Calculated properties

Crystal & Space group & System & Method & Remark & Result \\
\hline
AsIn3Se4Zn & P1 & free holes & r²SCAN with spin–orbit coupling & - & Seebeck coefficient α for a doping density of 1e+18/cm³ at 600 K 609 uV/K; Seebeck coefficient α for a doping density of 1e+19/cm³ at 600 K 413 uV/K; Seebeck coefficient α for a doping density of 1e+20/cm³ at 600 K 228 uV/K; Seebeck coefficient α for a doping density of 1e+21/cm³ at 600 K 92 uV/K \\
B3Ca4LiN6 & Im-3m & free holes & HSE06 with spin–orbit coupling & - & Seebeck coefficient α for a doping density of 1e+18/cm³ at 600 K 652 uV/K; Seebeck coefficient α for a doping density of 1e+19/cm³ at 600 K 454 uV/K; Seebeck coefficient α for a doping density of 1e+20/cm³ at 600 K 260 uV/K; Seebeck coefficient α for a doping density of 1e+21/cm³ at 600 K 99 uV/K \\
BaCuScTeSe2 & Cmcm & electrons & HSE06 with spin–orbit coupling & - & Seebeck coefficient α for a doping density of 1e+18/cm³ at 600 K -543 uV/K; Seebeck coefficient α for a doping density of 1e+19/cm³ at 600 K -346 uV/K; Seebeck coefficient α for a doping density of 1e+20/cm³ at 600 K -163 uV/K; Seebeck coefficient α for a doping density of 1e+21/cm³ at 600 K -52 uV/K \\
NbRhSi & Pnma & free holes & HSE06 with spin–orbit coupling & - & Seebeck coefficient α for a doping density of 1e+18/cm³ at 600 K 9 uV/K; Seebeck coefficient α for a doping density of 1e+19/cm³ at 600 K 9 uV/K; Seebeck coefficient α for a doping density of 1e+20/cm³ at 600 K 10 uV/K; Seebeck coefficient α for a doping density of 1e+21/cm³ at 600 K 15 uV/K \\
K3AuGe4 & Pmmn & holes & HSE06 with spin–orbit coupling & - & Seebeck coefficient α for a doping density of 1e+18/cm³ at 600 K 650 uV/K; Seebeck coefficient α for a doping density of 1e+19/cm³ at 600 K 451 uV/K; Seebeck coefficient α for a doping density of 1e+20/cm³ at 600 K 255 uV/K; Seebeck coefficient α for a doping density of 1e+21/cm³ at 600 K 102 uV/K \\
FNSi2Sr6 & Fm-3m & free holes & r²SCAN with spin–orbit coupling & The undoped crystal's own electrons and holes change the coefficient by 10 μV/K or more up to 10¹⁹ per cm³ at 600 K and up to 10¹⁹ at 900 K, and the second set's often at heavier doping and lower temperature too. Those values hang on the gap, and on giving electrons and holes the same relaxation time. r2SCAN usually makes a gap too narrow. HSE06 gives these bands a gap of 0.38 eV & Seebeck coefficient α for a doping density of 1e+18/cm³ at 600 K 118 uV/K; Seebeck coefficient α for a doping density of 1e+19/cm³ at 600 K 244 uV/K; Seebeck coefficient α for a doping density of 1e+20/cm³ at 600 K 114 uV/K; Seebeck coefficient α for a doping density of 1e+21/cm³ at 600 K 41 uV/K \\
Ca2O2S2Sn & C2/m & electron carriers & r²SCAN with spin–orbit coupling & - & Seebeck coefficient α for a doping density of 1e+18/cm³ at 600 K -708 uV/K; Seebeck coefficient α for a doping density of 1e+19/cm³ at 600 K -510 uV/K; Seebeck coefficient α for a doping density of 1e+20/cm³ at 600 K -312 uV/K; Seebeck coefficient α for a doping density of 1e+21/cm³ at 600 K -122 uV/K \\
AlInSe4Zn & I-4 & electron carriers & HSE06 with spin–orbit coupling & - & Seebeck coefficient α for a doping density of 1e+18/cm³ at 600 K -373 uV/K; Seebeck coefficient α for a doping density of 1e+19/cm³ at 600 K -188 uV/K; Seebeck coefficient α for a doping density of 1e+20/cm³ at 600 K -69 uV/K \\